Calculated properties

| compound | space group | functional | shear modulus of elasticity [GPa] | elastic modulus [GPa] |
|---|---|---|---|---|
| hafnium pyroarsenate | P21, no. 4 | r2SCAN | 28 | 69 |
| SrSc34O5N30 | I4/m, no. 87 | r2SCAN | 158 | 377 |
| Ni2Cu49Ge6 | Cm, no. 8 | PBEsol | 48 | 130 |
| CaHfZr2C2N2 | R3m, no. 160 | r2SCAN | 155 | 371 |
| Ca3Lu3Ir3PtGe2Si4 | Cm, no. 8 | r2SCAN | 62 | 155 |
| Ca2Ni7 | R-3m, no. 166 | r2SCAN | 59 | 153 |
| LaPtThN3 | P-1, no. 2 | r2SCAN | 77 | 198 |
| Ti3TaNbC4N | Cm | r2SCAN | 211 | 510 |
| ScHfFe3Al | P63mc, no. 186 | r2SCAN | 81 | 198 |
| lanthanum copper oxyselenide | P4/nmm, no. 129 | r2SCAN | 33 | 89 |
| InCr2Ti3N4 | P63/mmc, no. 194 | r2SCAN | 133 | 328 |
| Ru2PtAl4 | I4/mmm, no. 139 | r2SCAN | 113 | 285 |
| Ra2ZnTeO6 | R-3m, no. 166 | r2SCAN | 55 | 142 |
| Ho2ScHfRe6Os2 | P3m1, no. 156 | r2SCAN | 67 | 185 |
| LuNi4Si | Cmmm, no. 65 | r2SCAN | 84 | 218 |
| H2SiCO | Pnma, no. 62 | r²SCAN+rVV10 | 27 | 61 |
| Ni10Cu8O | P-3m1, no. 164 | r2SCAN | 65 | 174 |
| Zr8C3Se6 | P21/m, no. 11 | r2SCAN | 72 | 181 |
| Ba3Mo2O9 | R-3c, no. 167 | r2SCAN | 27 | 73 |
| AcSi2 | I41/amd | r²SCAN+rVV10 | 41 | 104 |
| Na3Y4AgSe4S4 | C2/m, no. 12 | r2SCAN | 28 | 70 |
| Sr23HgSi8O40 | P2, no. 3 | r2SCAN | 47 | 111 |
| Ra3BiI3 | Pm-3m | r²SCAN+rVV10 | 11 | 29 |
| CdBeS2 | I-42d, no. 122 | r2SCAN | 35 | 91 |
| LiNdS2 | R-3m, no. 166 | r²SCAN+rVV10 | 27 | 69 |
| La2Ni2Se | R-3m | r2SCAN | 22 | 60 |
| TiNi12Si3 | Im-3m, no. 229 | r2SCAN | 103 | 268 |
| Li2NbNi5Sb2 | I4/mmm, no. 139 | r2SCAN | 27 | 71 |
| MgMn4N5 | P1, no. 1 | r2SCAN | 50 | 134 |
| TaW3C4 | P-6m2, no. 187 | r2SCAN | 248 | 611 |
| Sc5GeTa18S36 | P321, no. 150 | r²SCAN+rVV10 | 68 | 165 |
| ZnGaSbTe | Pmn21, no. 31 | r²SCAN+rVV10 | 29 | 75 |